DFT-PBEsol predicts that Ba2TiS3Se (010) (space group Immm, #71) (thickness t = 9.8 Å) has a computed smallest direct gap of 0.673 eV.

hybrid DFT (HSE06) predicts that MgCuAs (11-20) (space group P6_3mc, #186) (thickness t = 8.2 Å) has a computed smallest direct gap of 0.295 eV.

hybrid DFT (HSE06) gives the (001) surface of MgTiO3 (space group P-1) (10.1 Å film) a computed smallest direct gap of 5.279 eV. Experimentally, bulk MgTiO3 (R-3) has a band gap of 3.7 eV (298 K).

hybrid DFT (HSE06) gives Cs2KRhCl6 (110) (space group Fm-3m, #225) (thickness t = 14.9 Å) a computed smallest direct gap of 3.113 eV.

HISS gives ordered In0.5Ga0.5S (001) (space group C2/c, #15) (thickness t = 11.9 Å) a computed smallest direct gap of 2.111 eV.

HSEsol gives ordered HgSe0.6Te0.4 (100) (space group Imm2, #44) (thickness t = 8.9 Å) (remark: doubtful: the cells may differ in a second way, such as a distortion that only some of them made, so their differences needn't come from the stated change) a computed smallest direct gap of 1.255 eV.

PBEsol+D3 gives the (110) surface of BaCa4Te5 (space group C2/m) (8.6 Å film) a computed smallest direct gap of 2.060 eV.

hybrid DFT (HSE06) gives the (11-20) surface of MgCdS2 (space group R3m) (4.1 Å film) a computed smallest direct gap of 3.715 eV.

hybrid DFT (HSE06) predicts that the (11-20) surface of Al5P2AsSb2 (space group R3m) (6.1 Å film) has a computed smallest direct gap of 0.631 eV.

hybrid DFT (HSE06) predicts that Fr2TlRhF6 (110) (space group Fm-3m, #225) (thickness t = 6.5 Å) has a computed smallest direct gap of 4.105 eV.

hybrid DFT (HSE06) predicts that Hf2N2Se (space group P6_3/mmc, #194) has a computed smallest direct gap of 2.833 eV.

GW (G0W0 from r2SCAN) gives AlHfNbO6 (space group P4_2nm, #102) a computed smallest direct gap of 4.160 eV.